Calculated properties

According to PET-OMat-S (machine-learned potential), Ga3NiRu2 (P4/mmm) has a volume per atom of 13.4 Å3/atom.